[PBE0-D3(BJ)/SMD//B3LYP-D4] reaction HF + [In(OH)3(NH2)]⁻ = NH3 + [InF(OH)3]⁻ (aqueous, as written), undissociated molecules at 1 mol/L in pure water, no explicit solvent (remark: checked against only a few measurements; the continuum hydrates HF too weakly; continuum solvation is poor at so high a charge): ΔG at 25 °C = -94.2 kJ/mol
[ωB97M-V/SMD//B3LYP-D4] first intermediate in the aqueous cleavage of the Si-N bond of SiF3-N(SiH3)2 (a cluster model of silicon nitride) by water (helped by H2PO4⁻), 3 further explicit waters, etchant at 1 mol/L, associative path; at this point: adduct: WBI(Si–N_leaving) = 0.75, partial charge on the central Si from IAO population analysis = 1.95 e, IAO charge on the leaving N = -1.33 e, Wiberg bond index of the newly formed Si–O bond = 0.62
[LDA on r2SCAN+rVV10 geometries] vacuum-separated Hf0.5Zr0.5O2 (101) slab containing 8 cation planes and constructed from the non-centrosymmetric orthorhombic structure (space group Pca2_1), polar axis c, Hf and Zr in alternate planes, with 2 × (F⁻ added on the positive face and O replaced by F on the negative face) per 37 Å² cell (remark: not checked against measurements): parent-crystal ΔE vs. bulk monoclinic (P21/c) = 43.3 meV per cation
[DD-r2SCAN] ferroelectric orthorhombic hafnium dioxide, substitutional lutetium impurity at the hafnium site (Lu_{Hf}), net spin 1 μB at charge 0 and 0 μB at charge -1 (remark: the same atoms are lower as another defect; such values missed their lab check): effective phonon frequency ħΩ for charge state 0 in the 0/-1 configuration coordinate diagram = 26 meV, relaxation energy in charge state -1, from the equilibrium geometry of charge state 0 = 1.34 eV, Huang–Rhys S of the final charge state -1 after a vertical transition at the geometry of charge state 0 = 41, effective phonon frequency ħΩ for charge state -1 in the 0/-1 configuration coordinate diagram = 28 meV, 0 K emission peak width (FWHM) for capture of a CBM electron by the 0 charge state = 0.55 eV
[PBEsol on HSE06 geometries] hexagonal lanthanum(III) oxide (space group P-3m1, #164), vacancy–vacancy defect pair (V_{O}–V_{O}), charge +1, spin 1/2, on the O site with 6 La at a mean 2.73 Å and the O site with 4 La at a mean 2.39 Å, about Cs symmetry, nucleus: La with 6 O at 2.35 to 2.62 Å, 4.02 Å from the atom with the most spin (remark: hardly checked against measurements for such a metal; the orbital term is left out, and may be large; the isotropic part lacks core polarization): ¹³⁹La isotropic hyperfine coupling constant = 152 MHz, ¹³⁹La dipolar hyperfine term A_dip (A∥ = A_iso + 2A_dip) = 7.72 MHz
[LAK on r2SCAN geometries] non-crystalline In–Ga–Zn oxide with [In]:[Ga]:[Zn] = 2:1:3, O atom (bonded to 2 In and 2 Zn; 3.39 Å from the defect) at interstitial H (charge -1; as H on metal; nearest metals Zn at 1.7 Å, In at 2.0 Å, Zn at 3.0 Å, In at 3.0 Å and Zn at 3.5 Å) (remark: such values missed their lab check; a learned potential made the glass; usually not the lowest form at this charge): ¹⁷O quadrupole coupling C_Q (eQV_zz/h) = 2.57 MHz
[LAK on r2SCAN geometries] glassy InGaZnO4, O atom (bonded to 3 In; to 2 In and 1 Zn without the defect; 2.23 Å from the defect) at an O vacancy holding one H (charge +1; as H on metal; the missing O was bonded to 3 In; nearest metals In at 2.0 Å, In at 2.1 Å, In at 2.3 Å, Zn at 3.1 Å and In at 3.1 Å) (remark: such values missed their lab check; a learned potential made the glass): ¹⁷O quadrupole coupling C_Q (eQV_zz/h) = 5.02 MHz
[ωB97X-D3(BJ)] gaseous WFCl3, name: trichlorofluorotungsten: interatomic distance d(W-F) = 1.855 Å, center-to-ligand W-Cl separation = 2.249 Å, angle between two W–Cl bonds = 106 °, bond angle ∠(Cl–W–F) = 113 °
[r2SCAN] Mo (molybdenum) (space group Im-3m, #229), unsupported (110) film with a thickness of 1.12 nm, made, 5 atomic layers, 300 K, current along [1-1-1], by projection on atomic spheres: fraction of the ballistic conductance carried by layer 1 from the top = 27.5 %, fraction of the ballistic conductance carried by layer 2 from the top = 14.3 %, fraction of the ballistic conductance carried by layer 3 from the top = 16.3 %
[HSE06] Si vacancy near the SiO2/4H-SiC(0001) and (000-1) interfaces, 6.4 Å into the 4H-SiC from interface 2, the C face, (000-1), of 4H-SiC against SiO2, at a site bonded to 4 C (remark: one site in one model; one charge is only metastable; this method missed its lab check): fixed-geometry -3 → -4 level above the valence-band edge of 4H-SiC = 3.59 eV, E_relax after vertical transition (-3 → -4) = 0.42 eV, fixed-geometry -4 → -3 level above the valence-band edge of 4H-SiC = 2.81 eV, E_relax after vertical transition (-4 → -3) = 0.37 eV, ΔQ = (Σ mi ΔR_i²)^½ between charge states -3 and -4 = 0.9 amu^½ Å
[rev-vdW-DF2] reaction Ti(CH3)Cl3(g) + 7/2 SiH4(g) → TiSi2(s) + 3/2 SiCl2(g) + 13/2 H2(g) + CH4(g) (remark: this method missed its lab check, putting depositions too far uphill): ZPE-uncorrected reaction energy (electronic energies only) = 0.55 eV, reaction free energy at 200 °C with each gas at 1 bar = -1.94 eV, reaction free energy at 300 °C with each gas at 1 bar = -2.42 eV, reaction free energy at 400 °C with each gas at 1 bar = -2.92 eV
[HSE06 (partly with r2SCAN force constants) + T-matrix and Boltzmann transport] 3C-SiC (space group F-43m), Ca on Si's site, charge +1, 3 unpaired electrons, no free-carrier scattering (remark: the same calculation in r2SCAN missed its lab check on dopants that give free carriers; the defect's scattering is probably a little low; leaves out scattering by the defect's spin or reorientation; may not be converged in the phonon mesh; from a small supercell, whose images affect the defect strongly): critical defect density nc for a 10% loss of lattice thermal conductivity (LTC) at room temperature = 1.9e+18 cm⁻³, critical defect density nc for a 50% loss of lattice thermal conductivity (LTC) at room temperature = 3.2e+19 cm⁻³
[PBE0-D3(BJ)] gaseous Ti(NCO)4: dipole moment of the molecule, μ = 0.01 D, HOMO eigenvalue = -9.04 eV, calculated HOMO–LUMO gap = 5.50 eV, zero-point vibrational energy = 141.9 kJ/mol, S°_298 = 494 J/(mol K), harmonic vibrational frequency of the most intense IR band = 2323 1/cm
[PBEsol] LuNiGa2 (space group Cmcm, #63), r2SCAN structure, axes a < c < b: Sharvin conductance per unit area through the (001) plane = 0.347 ×10¹⁵ S/m², Sharvin conductance per unit area through the (100) plane = 0.559 ×10¹⁵ S/m², Sharvin conductance per unit area through the (010) plane = 0.375 ×10¹⁵ S/m², Sharvin conductance per unit area through the (110) plane = 0.540 ×10¹⁵ S/m², Sharvin conductance per unit area through the (101) plane = 0.520 ×10¹⁵ S/m², Sharvin conductance per unit area through the (011) plane = 0.400 ×10¹⁵ S/m²
[r2SCAN on r2SCAN+rVV10 geometries] NH2/NH-terminated β-Si3N4(0001) with 6.0 NH2 nm⁻² and 6.0 NH nm⁻², Cl atom (bonded to 3 F, and to N of the surface) of intact adsorbed ClF3, coverage 0.67 per nm² (remark: at best metastable, as a reacted form is lower): ground-state Bader charge of Cl = 1.04 e
[r2SCAN+rVV10] Si(111) surface with each topmost Si atom bonded to one H atom, etch step (*Si)SiHF2 + HCl(g) → *SiH + SiHClF2(g) (HCl breaking the last Si-Si back bond), 1.15 nm² cell (remark: its k-points omit Γ, so the gap may be too wide): position of the slab's highest filled level prior to reaction, with the vacuum level set to zero = -5.31 eV, vacuum-aligned LUMO level of the starting slab = -3.87 eV, slab HOMO energy vs. vacuum after reaction, with any gas-phase product removed = -5.05 eV
[transition-state theory on rev-vdW-DF2//r2SCAN+rVV10] TiN (100), bare, (1-ethyl-1,4-cyclohexadiene)(ethylbenzene)ruthenium adsorbed on a full inhibitor layer of bis(dimethylamino)dimethylsilane (bound by SiMe2(NMe2)2 → SiC4H12N* + C2H6N*; 1.1 per nm²), less one molecule per cell,, 1.78 nm² cell (remark: not checked against measurements; with estimated vibrations): Arrhenius Ea for molecular desorption at 250 °C = 0.96 eV, lg(k_des/s⁻¹), molecular desorption, T = 150 °C = 6.9, lg(k_des/s⁻¹), molecular desorption, T = 250 °C = 9.1, lg(k_des/s⁻¹), molecular desorption, T = 350 °C = 10.5
[r2SCAN-D4//ωB97X-D3(BJ)] gas-phase dissociative electron attachment e⁻ + Te(NHMe)2 → Te(NHMe)⁻ + NHMe (remark: not checked against measurements): thermochemical reaction threshold ΔE(0 K) = 0.31 eV
[transition-state theory on ωB97M-V//r2SCAN+rVV10] chlorine-terminated Ge(001)-2×1 surface, reaction SiH4(g) + Cl* → SiH3* + HCl(g) (exchange with a surface group; the two bonds swap partners) at a surface Ge atom, 2.56 nm² cell (remark: not checked against measurements): log10(rate/s⁻¹) per free site from the gas at 1 Torr, 300 °C = -10.2, log10(rate/s⁻¹) per free site from the gas at 1 Torr, 400 °C = -8.2, log10(rate/s⁻¹) per free site from the gas at 1 Torr, 500 °C = -6.7
[r2SCAN] interstitial C at the asymmetric 53° grain boundary (12 -10 -2 3)/(-4 -6 10 13) in hcp Ru, site ranked 50 of 123 from the most stable by a learned potential, 0.77 solute atoms per nm² (remark: not checked against measurements): energy change on moving the solute from its most stable site in bulk Ru to this site (negative if bound) = -0.48 eV
[transition-state theory on PBEsol with r2SCAN+rVV10's prefactor] isolated Mo adatom on Cu(100) under 3% biaxial tensile strain (remark: not checked against measurements; the prefactor is assumed, and may be tenfold off): kex per path, adatom ↔ surface atom (T = 25 °C) = 990000 s⁻¹, kex per path, adatom ↔ surface atom (T = 100 °C) = 2e+07 s⁻¹, kex per path, adatom ↔ surface atom (T = 250 °C) = 5.9e+08 s⁻¹, kex per path, adatom ↔ surface atom (T = 400 °C) = 3.9e+09 s⁻¹
[LDA] polar orthorhombic (Pca21) ZrO2 with In on 6.25% of the cation sites and compensating vacancies on 1.56% of the O sites, (111) film at +2% biaxial strain, one quasi-random Zr30In2O63 cell, single domain, axis 1 the long one and 3 along the polarization as counted from fluorite (remark: not checked against measurements): piezoelectric charge constant d33,f of a clamped film, perpendicular to the film plane = 0.87 pm/V
[LAK + Boltzmann transport with a constant relaxation time] Nb5Ga3 (space group I4/mcm, #140), r2SCAN structure (remark: the same calculation in r2SCAN missed its lab check on Hall coefficients for a constant mean free path; a component's sign depends on the scattering that is assumed; may not be converged; so anisotropic that a polycrystal's value can lie far from the mean): ordinary RH at 295 K (H ∥ a, low-field limit, negative if electron-like) = 3.39 ×10⁻¹⁰ m³/C, normal Hall coefficient at 295 K in a weak magnetic field parallel to c (negative for n-type conduction) = 2.87 ×10⁻¹⁰ m³/C, ordinary ⟨RH⟩ (295 K, B → 0, orientation average) = 3.22 ×10⁻¹⁰ m³/C
[RPBE at r2SCAN's lattice] anatase titania, substitutional nitrogen impurity at the oxygen site (N_{O}), charge -1, C2v symmetry: average N–Ti bond length over 3 bonds to the defect N = 1.890 Å